Simulation summary

1. gallium monophosphide, Cd–O complex ($\mathrm{Cd_{Ga}}$–$\mathrm{O_{P}}$), charge -1, spin 1/2, about C3v symmetry, nucleus: P with 4 Ga at 2.36 to 2.38 Å, 6.08 Å from the atom with the most spin, mean of 6 alike: DD-PBE0 on HSE06 geometries (remark: this charge is never the stable one; probably depends on the cell's size; the isotropic part lacks core polarization) isotropic hfcc a(³¹P) 59.4 MHz, ³¹P anisotropic hyperfine coupling constant b (A∥ = a + 2b) 1.79 MHz
2. amorphous oxide with a metal composition of In:Ga:Zn = 2:3:1, Ga atom (neighbours O at 1.90, 1.91, 1.92, 1.98, 2.18 and 2.28 Å; nearest metal In at 2.93 Å; 2.86 Å from the defect) at interstitial H (charge +1; as a hydroxyl; nearest metals Ga at 2.4 Å, Ga at 2.5 Å, In at 2.7 Å, Ga at 2.9 Å and Ga at 3.0 Å): DFT (r2SCAN) (remark: such values missed their lab check; a learned potential made the glass; the sign means little, as η is near 1) ⁷¹Ga C_Q 19.4 MHz, electric field gradient asymmetry parameter 0.96
3. CHCHCCHCC/Ir(100) adsorption system: r2SCAN+rVV10//rev-vdW-DF2 (remark: the same calculation in rev-vdW-DF2 missed its lab check) formation energy with CH$_{4}$(g) and H$_{2}$(g) as reference states 5.75 eV
4. gallium zinc oxide (amorphous, 5 Ga per 1 Zn), O atom (bonded to 3 Ga; 3.89 Å from the defect) at interstitial H (charge +1; as a hydroxyl; nearest metals Ga at 2.3 Å, Ga at 2.4 Å, Ga at 2.7 Å, Ga at 2.9 Å and Ga at 3.1 Å): DFT (r2SCAN) (remark: not checked against measurements; a learned potential made the glass; without the cell's charged background, about 0.2 eV higher per unit of positive charge; with the core hole its sign may differ) initial-state O 1s core-level shift (CLS) from the mean O binding energy in the defect-free film 0.04 eV, defect-induced initial-state shift in the O 1s binding energy of the same atom 0.07 eV
5. SnS-type monolayer Si$_{2}$SeTe with Si and Se in the upper half and Si and Te in the lower half, diagonally polarized form, fully relaxed: r2SCAN+rVV10 (remark: not checked against measurements; the gap closes away from the polar form, so it's sensitive to the k-mesh) relative energy E$_{rel}$ with the polar configuration as reference 69.01 meV per 4-atom cell
6. a single Pt adatom on Rh(111) under 1.5% of biaxial tension: DFT-PBEsol (remark: the same calculation in r2SCAN+rVV10 missed its lab check on metal adatoms) ΔE$_{ads}$ from the free atom (negative = exothermic) -5.244 eV
7. indium on the hafnium site near the interface of a-HfO$_{2}$ on a-InGa$_{3}$Zn$_{2}$O$_{8}$, at a depth of 5.7 Å in amorphous HfO$_{2}$ from interface 2, 7-fold coordinated by O: HISS (remark: one site in one model; shallow levels aren't counted; includes a wider rearrangement of the stack) stable charge state at the a-InGa$_{3}$Zn$_{2}$O$_{8}$ VBM 1 e, defect charge state with the Fermi level at the conduction band edge of amorphous InGa$_{3}$Zn$_{2}$O$_{8}$ -1 e
8. zinc monoselenide, interstitial O: DD-RSH-CAM (remark: a lower state may be missing; this method missed its lab check on levels) ZPL of the conduction-band-to-defect transition (initial charge state +1) 2.63 eV, Franck-Condon shift d$_{FC}$ for capture of an electron by a center of charge +1 0.70 eV, emission peak energy for radiative electron capture in charge state +1 1.93 eV, emission FWHM at 300 K for electron capture in charge state +1 0.50 eV
9. indium zinc oxide (amorphous, 1 In per 5 Zn), O atom (bonded to 4 Zn; 3.38 Å from the defect) at interstitial H (charge -1; as a hydroxyl; nearest metals Zn at 2.2 Å, Zn at 2.3 Å, Zn at 2.4 Å, Zn at 2.4 Å and Zn at 2.5 Å): HSE06 on r2SCAN geometries (remark: such values missed their lab check; a learned potential made the glass; metals trap two of the electrons, and in HSE06 such forms are almost never as stable as charge +1; includes a lasting rearrangement of the glass) electric quadrupole coupling constant C_Q of the O-17 nucleus -2.45 MHz
10. wurtzite AlN with Be on 4.17% of the cation sites and Ti on 4.17% of the cation sites, stress-free, one quasi-random Al44Be2Ti2N48 cell: DFT-PBEsol c-axis longitudinal speed of sound under open-circuit conditions 10.50 km/s
11. surface step SiH$_{3}$OC(CH$_{3}$)(CHC(CH$_{3}$)(O))* → acac* + SiH$_{3}$* on the Ni/Si-terminated NiSi(010) surface (axes b < a < c), acac: acetylacetonate: harmonic transition-state theory on optB88-vdW//rev-vdW-DF2 (remark: the same calculation in rev-vdW-DF2 missed its lab check on barriers) log10 of the reaction probability per incident gas molecule at 300 °C 0.0
12. Cl-substituted GaN(0001) (5.7 OH replaced per nm², top Ga initially 75% OH-capped and 25% H$_{2}$O-capped), removal of one surface atom as GaCl3(g), simulation cell with a 1.05 nm² cross-section parallel to the surface: HSE06//r2SCAN+rVV10 (remark: not checked against measurements; a rebuilt layer, which a real surface needn't reach; an upper bound; the polar slab has an unscreened field; the starting surface has a lower form) ΔE$_{rem}$ (minimum over sites found, any ligands supplied by the surface) 5.32 eV
13. titanium monoaluminide (P4/mmm, no. 123), L1_0, uniaxial tensile stress along [101] with the remaining stress components relaxed to zero: RPBE (remark: the same calculation in r2SCAN missed its lab check) theoretical tensile strength, taken at the first true-stress peak 12.0 GPa
14. free-standing fluorite (Fm-3m) CeO$_{2}$(110) slab with 8 cation layers, +2% equibiaxial strain, adsorbate-free: r2SCAN+rVV10 (remark: not checked against measurements; the k-mesh can miss a band edge) ionisation energy I (mean of top and bottom faces) 5.17 eV, electron affinity averaged over both surfaces 3.42 eV, calculated band gap E$_{g}$ (counting any surface states) 1.8 eV
15. Ga vacancy with added 3 H near the interface of amorphous SiO$_{2}$ on amorphous InGaZnO$_{4}$, z = 2.6 Å into amorphous InGaZnO$_{4}$, with z = 0 at interface 1: TASK (remark: one site in one model; a metastable level in HSE06; the glass itself may hold the carrier; the passivant doesn't stay bonded at the defect; includes a wider rearrangement of the stack; an unsure charge correction; the same calculation in HSE06 missed its lab check) trap energy E$_{T}$ − E$_{V}$ for the +5/+4 transition, with respect to the a-InGaZnO$_{4}$ valence band 0.30 eV
16. cyclo[C(CHCH$_{3}$)CHCHCHCH](ads) on CoSi$_{2}$(110), Co/Si-terminated: detailed balance with unit sticking on optB88-vdW//rev-vdW-DF2 (remark: the same calculation in rev-vdW-DF2 missed its lab check on binding energies) log10(k$_{d}$/s⁻¹) for desorption at 200 °C -2.3, log10(k$_{d}$/s⁻¹) for desorption at 300 °C 1.6, log10(k$_{d}$/s⁻¹) for desorption at 400 °C 4.3
17. reaction Al(CH3)(Cp)* → Al(CH3)* + (Cp)* on Al/Cu-terminated θ-CuAl2(101): rev-vdW-DF2 (remark: this method puts whole depositions too far uphill) Δ$_{r}$E for separately adsorbed species -0.06 eV
18. amorphous oxide with a metal composition of In:Ga:Zn = 2:1:2, O atom (bonded to 2 In and 2 Zn; 3.98 Å from the defect) at an O vacancy holding one H (charge +1; as H on metal; the missing O was bonded to 2 In and 1 Ga; nearest metals In at 2.0 Å, Ga at 2.0 Å, In at 2.1 Å, Ga at 3.2 Å and Zn at 3.6 Å): LAK on r2SCAN geometries (remark: such values missed their lab check; a learned potential made the glass; includes a lasting rearrangement of the glass) electric quadrupole coupling constant C_Q of the O-17 nucleus 2.80 MHz
19. (0001) surface of β-Si$_{3}$N$_{4}$ with NH$_{2}$ and NH coverages of 6.0 and 6.0 nm⁻², C atom (in a molecule with no bond to the surface; bonded to 2 C and Si) of intact adsorbed SiPh(OMe)3, coverage = 0.67/nm2: PBEsol ΔSCF on r2SCAN+rVV10 geometries (remark: its lab check passed, but had no case like this; less sure, as electrons probably drifted into a level that the hole pulls down) C 1s binding energy (referenced to the vacuum level of the adsorbate-free surface, calibrated to one measured line) 289.01 eV
20. hydroxylated anatase TiO$_{2}$ (001) facet with 4.7 singly coordinated OH groups per nm², Zr atom (bonded to 4 Cl, and to 3 O of the surface) of intact adsorbed ZrCl4, coverage = 0.78/nm2: r2SCAN ΔSCF on r2SCAN+rVV10 geometries (remark: not checked against measurements; the real surface's full reconstruction is left out; less sure for a transition metal in a compound) zirconium 3d5/2 core-electron binding energy shift (ΔCEBE) from Zr bonded to 4 Cl in gaseous ZrCl$_{4}$ -1.49 eV, initial-state part of BE(Zr 3d5/2) − BE(3d5/2 of Zr bonded to 4 Cl in ZrCl$_{4}$ gas) -0.06 eV, final-state term of ΔBE(Zr 3d5/2) vs. gas-phase ZrCl$_{4}$ (reference Zr bonded to 4 Cl) -1.43 eV
21. surface site with coordination number 5 on α-AlF$_{3}$(01-12), ligand transfer F* + SiCl4 → Cl* + SiFCl3, which hands Cl to a top Al atom (originally bonded to 5 F; already with 1 Cl in place of as many F), simulation cell with a 1.92 nm² cross-section parallel to the surface: HSE06-D3(BJ)//r2SCAN+rVV10 (remark: not checked against measurements) pre-reaction adsorption energy, negative for a bound state -0.65 eV
22. monoclinic ZrO2 (P21/c), Ge migration by the interstitial mechanism, path: the lowest for long-range travel within one plane, charge 0: hybrid DFT (HSE06) (remark: a rival form or path lies close; not checked against measurements) volume of migration, defined as +∂E$_{m}$/∂p 9.7 Å3, dE_m/dε for in-plane biaxial strain, (001) plane (ε > 0 in tension) 196 meV/%, dE_m/dε (uniaxial stress ∥ [100], tensile ε > 0) -4 meV/%
23. AlN(10-10) slab whose top Al atoms each carry one F and whose top N atoms each carry one H, recoil ejection of AlF from the surface, whole AlF group kicked along the outward surface normal, 3 Al–N bonds to the surface, group's Al atom 1.56 Å below the topmost atom, 0.93 nm² cell, 0 K: DFT (r2SCAN) mean aluminum-nitrogen bond length to the surface before the kick 1.89 Å, initial Al-F bond length within the group 1.67 Å, net charge of the group from Bader analysis before the impulse 1.58 e, pre-recoil Bader charge Q$_{B}$ of the Al that receives the kick 2.43 e, avg. Bader charge (bonded N neighbors, pre-kick) -2.28 e
24. SiH$_{4}$* → SiH$_{3}$* + H* on Ni-precovered, Si-terminated NiSi$_{2}$(111) (15.6 Ni/nm²), 1.15 nm² of surface per periodic cell: rev-vdW-DF2 (remark: this method missed its lab check on clean surfaces' barriers; it binds differently on the clean surface) ΔE$_{TS}$ relative to the clean surface (gas-phase reference for both) -2.09 eV